We ran DD-PBE0 on HSE06 geometries on a substitutional vanadium impurity at the Si site paired with a substitutional Ga impurity at the Si site in 4H-CSi (4H polytype, charge -1, spin 1/2, on the hexagonal site of Si and the quasi-cubic site of Si, about Cs symmetry, nucleus: C with 2 Si at 1.84 Å, 1 V at 1.92 Å and 1 Ga at 2.02 Å, 1.92 Å from the atom with the most spin) and found that its isotropic ¹³C hyperfine coupling constant is -20.9 MHz, its anisotropic ¹³C HFC A_aniso (A∥ = A_iso + 2A_aniso) is -2.01 MHz and its atomic spin population (Voronoi partitioning) is -0.022 electrons.